Computed values

Formula, Space group, Case, Method, Remark, Result
"In-Ga-Zn oxide (amorphous, 3:1:2 metal atomic ratio)", -, "O atom (bonded to 3 In and 1 Ga; 3.08 Å from the defect) at an O vacancy holding one H (charge -1; as H on metal; the missing O was bonded to 2 In, 1 Ga and 1 Zn; nearest metals Ga at 1.9 Å, Zn at 1.9 Å, In at 2.1 Å, In at 2.3 Å and In at 3.7 Å)", HSE06 on r2SCAN geometries, "such values missed their lab check; a learned potential made the glass; metals trap two of the electrons, and in HSE06 such forms are almost never as stable as charge +1; the sign means little, as η is near 1", ¹⁷O quadrupole coupling constant (C_Q) 3.29 MHz
C on O's site in free-standing monolayer BiOCl, -, -, dielectric-dependent range-separated hybrid r2SCAN, one charge is never the lowest in HSE06 (negative U); such values missed their lab check, (0/-1) level relative to the valence band maximum 2.41 eV; (0/-1) level's depth below the conduction band minimum 2.52 eV; vacuum-referenced (0/-1) charge transition level -6.40 eV; (-1/-2) level relative to the valence band maximum 2.41 eV; (-1/-2) level's depth below the conduction band minimum 2.52 eV; vacuum-referenced (-1/-2) charge transition level -6.40 eV
COS adsorbed on Ru(0001)-(2×2)-O with 0.25 ML O in hcp hollows, -, "coverage 0.99 per nm², reacted: split into CO (on Ru) and S (on Ru), 1 S-C bond opened", r2SCAN+rVV10, not checked against measurements; other products may be lower, reactive adsorption energy E_ads vs. gas-phase adsorbate (more negative = stronger binding) -3.81 eV
reaction 4 Al(CH3CH(CH2)CH3)3(g) + 1/2 [RhCl3]2(g) → RhAl(s) + 3 Al(CH3CH(CH2)CH3)2Cl(g) + 6 CH3C(CH2)CH3(g) + 3 H2(g), -, -, rev-vdW-DF2, "this method missed its lab check, putting depositions too far uphill", ΔEel for the reaction -3.27 eV; Gibbs free energy change at 200 °C for gaseous reactants and products each at 1 bar -9.45 eV; Gibbs free energy change at 300 °C for gaseous reactants and products each at 1 bar -10.55 eV; Gibbs free energy change at 400 °C for gaseous reactants and products each at 1 bar -11.66 eV
Fd-3m silicon host with arsenic impurities at 3.12% occupancy of the Si site (1.5×10²¹ cm⁻³), -, "periodic array of neutral dopants, at the undoped r2SCAN lattice, no spin-orbit coupling", r2SCAN, not checked against measurements, "VBM shift upon doping, with host-core alignment -0.100 eV; spectral weight PKm(k) of the valence band edge state 98 %; As-projected weight of the valence-band edge 3.2 %; CBM shift upon doping, with host-core alignment -0.110 eV; fraction of spectral weight preserved at the conduction band edge 94 %; projection of the CBM state onto As 7.0 %"
clean α-Al2O3(0001) surface, -, "surface Al atom (bonded to 5 O; 1.5 Å below the adsorbate-free surface's top heavy atom) beside reacted BCl3 (split into BCl2 (on Al and O) and Cl (on Al)), coverage 0.73 per nm²", r2SCAN ΔSCF on r2SCAN+rVV10 geometries, "its lab check passed, but had no case like this; its calibration, in a metal, may not carry over; other products may be lower", "Al 2p3/2 BE (vs. E_vac of the adsorbate-free surface, one-point calibration to experiment) 78.98 eV"
Si4O5N2 (amorphous), -, "one CO2 molecule, at one cell's bottleneck, in a ring of 8 Si, 4 N and 4 O atoms, centred 1.93 Å from the nearest atom of the undisturbed glass, closest contact C to O 2.29 Å", r2SCAN+rVV10, "not checked against measurements; a learned potential made the glass; for the intact gas, which may also react with the glass", "ETS − E_gas for permeation (TS: highest point of the easiest path through the glass, gas: free-gas reference state) 2.72 eV; diffusion barrier (highest point on the lowest-barrier path through the glass, relative to the lowest-energy site) 3.12 eV; ZPE correction to the activation energy of permeation 0.06 eV"
LuNi2Ge2, I4/mmm, r2SCAN structure, PBEsol + Boltzmann transport with a constant mean free path, the same calculation in r2SCAN missed its lab check; the mean Hall coefficient's sign depends on the scattering that is assumed, "ordinary Hall effect (OHE) coefficient in a weak a-axis magnetic field at 295 K (negative for electrons) 0.559 ×10⁻¹⁰ m³/C; weak-field ordinary Hall constant at 295 K for a c-axis field (positive if hole-like) -0.943 ×10⁻¹⁰ m³/C; orientation-averaged normal Hall coefficient at 295 K (low field, negative for n-type conduction) 0.058 ×10⁻¹⁰ m³/C"
amorphous InGaZnO4, -, "O atom (bonded to 2 Ga and 1 Zn; 3.45 Å from the defect) at interstitial H (charge -1; as a hydroxyl; nearest metals Ga at 2.3 Å, In at 2.4 Å, Ga at 2.4 Å, Ga at 2.6 Å and In at 3.0 Å)", HSE06 on r2SCAN geometries, "such values missed their lab check; a learned potential made the glass; metals trap two of the electrons, and in HSE06 such forms are almost never as stable as charge +1; includes a lasting rearrangement of the glass", ¹⁷O quadrupole coupling constant (C_Q) 4.92 MHz
wurtzite GaN, P63mc, "vacancy of Ga next to a vacancy of N, net spin 2 μB at charge +2 and 1 μB at charge +1", DD-r2SCAN, -, (+2/+1) level relative to the valence band maximum 1.09 eV; (+2/+1) level's depth below the conduction band minimum 2.60 eV
gas-phase reaction GaMe2(NEt2) → GaMe2 + NEt2, -, -, PBE0-D3(BJ), not checked against measurements, "bond dissociation energy at 298 K (as an enthalpy) 314.5 kJ mol⁻¹; entropy of reaction, ΔS_rxn (T = 298 K, P = 1 bar) 189 J/(mol K)"
gas-phase reaction Rh(MeCp)(C2H4)2 + NH3 → Rh(NH2)(C2H4)2 + MeCpH, -, -, PBE0-D3(BJ), not checked against measurements, "ΔH_rxn at 298 K 204.5 kJ mol⁻¹; entropy of reaction, ΔS_rxn (T = 298 K, P = 1 bar) 44 J/(mol K)"
gaseous RhO(OH), -, name: hydroxooxorhodium, ωB97X-D3(BJ), -, zero-point energy correction 0.421 eV
isolated system of one neutral strontium atom and one neutral technetium atom, -, "lowest electronic state found, spin-unrestricted", scalar-relativistic r2SCAN, -, spin-squared expectation value ⟨S²⟩ at 0.7 Å 0.75; spin-squared expectation value ⟨S²⟩ at 0.8 Å 0.75; spin-squared expectation value ⟨S²⟩ at 0.9 Å 0.76; spin-squared expectation value ⟨S²⟩ at 1 Å 0.75; spin-squared expectation value ⟨S²⟩ at 1.1 Å 0.75; spin-squared expectation value ⟨S²⟩ at 1.2 Å 0.75
La-doped polar orthorhombic Hf0.5Zr0.5O2 (Pca2₁) with La on 12.5% of cation sites and charge-compensating vacancies on 3.12% of O sites, -, "(001) film at 0% biaxial strain, one quasi-random Hf14Zr14La4O62 cell", r2SCAN+rVV10, -, mean atomic charge of La from Bader analysis 2.15 e; mean atomic charge of Hf from Bader analysis 2.72 e; mean atomic charge of Zr from Bader analysis 2.67 e; mean atomic charge of O from Bader analysis -1.36 e
gaseous BF(OH2), -, name: aquafluoroboron, ωB97M-V//ωB97X-D3(BJ), -, B-centred 2s character of the orbital holding the additional electron in the fragmented anion 36 %; B-centred 2p character of the orbital holding the additional electron in the fragmented anion 23 %; O-centred 2p character of the orbital holding the additional electron in the fragmented anion 14 %; F-centred 2p character of the orbital holding the additional electron in the fragmented anion 7 %; excess-electron MO character beyond the occupied free-atom AO shells in the dissociated anion 19 %; ⟨r²⟩^(1/2) of the extra electron's orbital in the dissociated anion 2.0 Å
wurtzite AlN with B on 16.7% of the cation sites, -, "(0001) film at 0% biaxial strain, one quasi-random Al40B8N48 cell", LDA, the same calculation in r2SCAN+rVV10 missed its lab check, "ordinary component of the high-frequency dielectric tensor, E ⊥ c 4.60; extraordinary component of the high-frequency dielectric tensor, E ∥ c 4.80"
single Ni atom on unsupported 1H-phase MoTe2 monolayer with one substitutional O at an upper-face Te site, -, where it lands from below, r2SCAN+rVV10, -, Bader charge of Ni -0.26 e; Hirshfeld spin moment of Ni 0.00 μB; total magnetic moment 0 μB; nearest-neighbor Ni–Mo distance 2.33 Å; nearest-neighbor Ni–Te distance 2.42 Å
isolated system of one neutral aluminum atom and one neutral cesium atom, -, "lowest electronic state found, spin-unrestricted", scalar-relativistic r2SCAN, -, spin-squared expectation value ⟨S²⟩ at 2 Å 2.05; spin-squared expectation value ⟨S²⟩ at 2.2 Å 2.05; spin-squared expectation value ⟨S²⟩ at 2.4 Å 2.04; spin-squared expectation value ⟨S²⟩ at 2.6 Å 2.03; spin-squared expectation value ⟨S²⟩ at 2.8 Å 2.02
gaseous BFCl, -, name: chlorofluoroboron, binary-encounter-Bethe (BEB) theory on Hartree-Fock orbitals with an ωB97M-V threshold, not checked against measurements, total electron-impact ionization cross section Q_ion(10 eV) 0.0508 Å²; total electron-impact ionization cross section Q_ion(12 eV) 0.210 Å²; total electron-impact ionization cross section Q_ion(15 eV) 0.614 Å²; total electron-impact ionization cross section Q_ion(20 eV) 1.66 Å²; total electron-impact ionization cross section Q_ion(30 eV) 3.44 Å²; total electron-impact ionization cross section Q_ion(50 eV) 5.05 Å²
wurtzite GaN doped with 4.17% B on the cation sites, -, "(0001) film at +2% biaxial strain, one quasi-random Ga46B2N48 cell, single domain", LDA, not checked against measurements, "e33 1.02 C m⁻²; e31 -0.26 C m⁻²; e15 -0.19 C m⁻²; e31,f -0.51 C m⁻²"
Er-doped polar orthorhombic HfO2 (Pca2₁) with Er on 6.25% of cation sites and charge-compensating vacancies on 1.56% of O sites, -, "stress-free, one quasi-random Hf30Er2O63 cell, uniform polarization reversal with the polar and spacer layers swapping roles", r2SCAN+rVV10, this method missed its lab check; another path to the same state is lower; real films switch at far lower fields, "Ec,int from the path's maximum slope, forward direction 17.6 MV/cm; intrinsic coercive field for backward switching, from the steepest slope of the energy path 15.3 MV/cm"
clean Cu2O(111), -, "Cl atom (in Cl3Hf; bonded to Hf) of the adsorbed product of the step HfCl4 → HfCl3* + Cl*, coverage 0.81 per nm²", r2SCAN+rVV10, "another termination may be more stable; the surface is metastable, as it has a lower form; the product may have lower forms", chlorine–hafnium bond length 2.35 Å; perpendicular height above the outermost heavy atom of the adsorbate-free substrate 3.7 Å
reaction Al(CH3)2(Cp)* → Al(CH3)(Cp)* + CH3* on Al-terminated Al3Ta(110), -, -, RPBE//rev-vdW-DF2, this method puts whole depositions too far uphill, reaction energy for separately adsorbed reactants and products 0.04 eV